vapor-phase ligand metathesis of MoI4 with SiH(CH3)3 giving MoHI3 and SiI(CH3)3 / PBE0-D3(BJ)//ωB97X-D3(BJ) (remark: not checked against measurements) / activation enthalpy at 298 K (from separated reactants, triplet path) 58.4 kJ/mol
gas-phase reaction SiHClI2 + HI → SiHI3 + HCl / PBE0-D3(BJ)//ωB97X-D3(BJ) (remark: the same calculation in ωB97M-V missed its lab check on activation energies) / activation enthalpy at 298 K (from separated reactants, singlet path) 144.0 kJ/mol
ligand exchange V(N(CH3)2)4 + Si2H6 → VH(N(CH3)2)3 + CH3N(CH3)SiH2SiH3 in the gas phase / ωB97M-V//ωB97X-D3(BJ) (remark: not checked against measurements; the saddle lies below the separated products) / activation enthalpy at 298 K (from separated reactants, doublet path) 43.4 kJ/mol
gas-phase reaction SiH2FI + HF → SiH2F2 + HI / PBE0-D3(BJ)//ωB97X-D3(BJ) (remark: the same calculation in ωB97M-V missed its lab check on activation energies) / activation enthalpy at 298 K (from separated reactants, singlet path) 77.6 kJ/mol
the gas-phase abstraction Ti(CH3)Cl3 + NH2 → Ti(CH2)Cl3 + NH3 / PBE0-D3(BJ)//ωB97X-D3(BJ) (remark: the same calculation in ωB97M-V missed its lab check on activation energies) / activation enthalpy at 298 K (from separated reactants, doublet path) 10.2 kJ/mol
gas-phase oxidative addition Cu(hfac) + CH3CH2I → Cu(C2H5)(hfac)I, hfac: hexafluoroacetylacetonate / r2SCAN-D4//ωB97X-D3(BJ) (remark: the same calculation in ωB97M-V missed its lab check on activation energies; backside and radical paths weren't searched) / activation enthalpy at 298 K (from separated reactants, singlet path) -93.6 kJ/mol
the gas-phase oxidative addition RhCl(PF3) + HBr → RhHBrCl(PF3) / ωB97M-V//ωB97X-D3(BJ) (remark: this method missed its lab check on activation energies) / activation enthalpy at 298 K (from separated reactants, triplet path) 4.5 kJ/mol
vapor-phase ligand metathesis of SiCl2(CH2CH3)2 with Zn(C2H5)2 giving SiCl(CH2CH3)3 and Zn(C2H5)Cl / PW6B95-D3(BJ)//ωB97X-D3(BJ) (remark: not checked against measurements) / activation enthalpy at 298 K (from separated reactants, singlet path) 101.9 kJ/mol
gas-phase abstraction Ru(cymene)(chd) + CH3 → Ru(cyclo[CH2CHCHCHCHCH])(cymene) + CH4, chd: 1,3-cyclohexadiene, cymene: p-cymene / PW6B95-D3(BJ)//ωB97X-D3(BJ) (remark: the same calculation in ωB97M-V missed its lab check on activation energies) / activation enthalpy at 298 K (from separated reactants, doublet path) 20.2 kJ/mol
the gas-phase protolysis ReCl5 + N2H4 → Re(NH2NH)Cl4 + HCl / PBE0-D3(BJ)//ωB97X-D3(BJ) (remark: the same calculation in ωB97M-V missed its lab check on activation energies; strong spin-orbit coupling is left out) / activation enthalpy at 298 K (from separated reactants, triplet path) -54.5 kJ/mol
gas-phase oxygen atom transfer reaction Co(CH2CHCH2)(CO)2 + N2O → CoO(CH2CHCH2)(CO)2 + N2 / PBE0-D3(BJ)//ωB97X-D3(BJ) (remark: the same calculation in ωB97M-V missed its lab check on activation energies; a far lower saddle may exist) / activation enthalpy at 298 K (from separated reactants, triplet path) 122.0 kJ/mol
vapor-phase ligand metathesis of AlH(CH3)2 with SiH(CH3)3 giving AlH2(CH3) and Si(CH3)4 / r2SCAN-D4//ωB97X-D3(BJ) (remark: not checked against measurements) / activation enthalpy at 298 K (from separated reactants, singlet path) 76.7 kJ/mol
gas-phase abstraction from SnCl2 by GeH3 to form SnCl and GeH3Cl / ωB97M-V//ωB97X-D3(BJ) (remark: this method missed its lab check on activation energies) / activation enthalpy at 298 K (from separated reactants, doublet path) -6.6 kJ/mol
gas-phase abstraction from Al(CH3)2Cl by CF3 to form Al(CH2)(CH3)Cl and CHF3 / r2SCAN-D4//ωB97X-D3(BJ) (remark: the same calculation in ωB97M-V missed its lab check on activation energies) / activation enthalpy at 298 K (from separated reactants, doublet path) 18.0 kJ/mol
gas-phase reaction Pt(CH3)2(CO)2 + CH3CH2OH → Pt(CH3CH2O)(CH3)(CO)2 + CH4 / PBE0-D3(BJ)//ωB97X-D3(BJ) (remark: the same calculation in ωB97M-V missed its lab check on activation energies) / activation enthalpy at 298 K (from separated reactants, singlet path) 151.4 kJ/mol
the gas-phase oxidative addition Ru(tmm)(CO)2 + H2S → RuH(tmm)(SH)(CO)2, tmm: trimethylenemethane / ωB97M-V//ωB97X-D3(BJ) (remark: this method missed its lab check on activation energies) / activation enthalpy at 298 K (from separated reactants, triplet path) 126.7 kJ/mol
gas-phase abstraction Rh(EtCp)(cod) + OH → Rh(cyclo[C(CHCH3)CHCHCHCH])(cod) + H2O, cod: 1,5-cyclooctadiene / ωB97M-V//ωB97X-D3(BJ) (remark: this method missed its lab check on activation energies) / activation enthalpy at 298 K (from separated reactants, doublet path) -27.2 kJ/mol
MoO2Cl2 + HBr → MoO(OH)BrCl2 (addition, gas phase) / CCSD(T)//ωB97X-D3(BJ) (remark: not checked against measurements; its basis overbinds saddles with such heavy atoms, so the barrier is probably too low) / activation enthalpy at 298 K (from separated reactants, singlet path) 62.4 kJ/mol
vapor-phase conversion of RhCl3 into RhH(SH)Cl3 via H2S oxidative addition / PW6B95-D3(BJ)//ωB97X-D3(BJ) (remark: the same calculation in ωB97M-V missed its lab check on activation energies; a ground state's spin is unsure) / activation enthalpy at 298 K (from separated reactants, triplet path) 2.9 kJ/mol
gas-phase oxidative addition of CH3CH2I to the iridium complex Ir(hfac)(CO)2, yielding Ir(C2H5)(hfac)I(CO)2, hfac: hexafluoroacetylacetonate / ωB97M-V//ωB97X-D3(BJ) (remark: this method missed its lab check on activation energies; backside and radical paths weren't searched) / activation enthalpy at 298 K (from separated reactants, singlet path) 145.2 kJ/mol
ReCl5 + (CH3)3CNH2 → Re((CH3)3CNH)Cl4 + HCl (protonolysis, gas phase) / PBE0-D3(BJ)//ωB97X-D3(BJ) (ωB97X-V for some structures) (remark: the same calculation in ωB97M-V missed its lab check on activation energies; strong spin-orbit coupling is left out) / activation enthalpy at 298 K (from separated reactants, triplet path) -4.6 kJ/mol
vapor-phase ligand metathesis of BH2Br with SiH4 giving BH3 and SiH3Br / PBE0-D3(BJ)//ωB97X-D3(BJ) (remark: not checked against measurements) / activation enthalpy at 298 K (from separated reactants, singlet path) 30.0 kJ/mol
the gas-phase ligand exchange SiH2ClCH3 + SiH4 → SiH3Cl + SiH3CH3 / PW6B95-D3(BJ)//ωB97X-D3(BJ) (remark: not checked against measurements) / activation enthalpy at 298 K (from separated reactants, singlet path) 254.6 kJ/mol
gas-phase ligand exchange W((CH3)3CN)2(N(CH3)2)2 + Si2H6 → WH((CH3)3CN)2(N(CH3)2) + CH3N(CH3)SiH2SiH3 / ωB97M-V//ωB97X-D3(BJ) (remark: not checked against measurements) / activation enthalpy at 298 K (from separated reactants, singlet path) 39.1 kJ/mol
the gas-phase abstraction Si(OCH3)4 + NH2 → Si(OCH2)(OCH3)3 + NH3 / PBE0-D3(BJ)//ωB97X-D3(BJ) (remark: the same calculation in ωB97M-V missed its lab check on activation energies) / activation enthalpy at 298 K (from separated reactants, doublet path) 6.5 kJ/mol
gas-phase reaction Ti(NH2)2Br2 + NH3 → Ti(NH2)3Br + HBr / PW6B95-D3(BJ)//ωB97X-D3(BJ) (remark: the same calculation in ωB97M-V missed its lab check on activation energies; the saddle lies below the separated products) / activation enthalpy at 298 K (from separated reactants, singlet path) 55.4 kJ/mol
gas-phase abstraction Ru(chd)(CO)3 + Br → Ru(cyclo[CH2CHCHCHCHCH])(CO)3 + HBr, chd: 1,3-cyclohexadiene / PBE0-D3(BJ)//ωB97X-D3(BJ) (remark: the same calculation in ωB97M-V missed its lab check on activation energies; the saddle lies below the separated products) / activation enthalpy at 298 K (from separated reactants, doublet path) -34.8 kJ/mol
vapor-phase ligand metathesis of SiF4 with SiCl(CH3)3 giving SiClF3 and SiF(CH3)3 / CCSD(T)//ωB97X-D3(BJ) (remark: not checked against measurements) / activation enthalpy at 298 K (from separated reactants, singlet path) 170.4 kJ/mol
vapor-phase ligand metathesis of Sn(CH3)4 with Si2H6 giving SnH(CH3)3 and CH3SiH2SiH3 / PBE0-D3(BJ)//ωB97X-D3(BJ) (remark: not checked against measurements) / activation enthalpy at 298 K (from separated reactants, singlet path) 227.9 kJ/mol
vapor-phase conversion of Pt(CH3)2 into PtH(CH3)2F via HF oxidative addition / PW6B95-D3(BJ)//ωB97X-D3(BJ) (remark: the same calculation in ωB97M-V missed its lab check on activation energies) / activation enthalpy at 298 K (from separated reactants, singlet path) 53.0 kJ/mol
gas-phase reaction Sn(OH)3Cl + H2O → Sn(OH)4 + HCl / r2SCAN-D4//ωB97X-D3(BJ) (remark: the same calculation in ωB97M-V missed its lab check on activation energies; the saddle lies below the separated products) / activation enthalpy at 298 K (from separated reactants, singlet path) 19.3 kJ/mol
the gas-phase protolysis PtCl2(CO)2 + HBr → PtBrCl(CO)2 + HCl / ωB97M-V//ωB97X-D3(BJ) (remark: this method missed its lab check on activation energies) / activation enthalpy at 298 K (from separated reactants, singlet path) 60.3 kJ/mol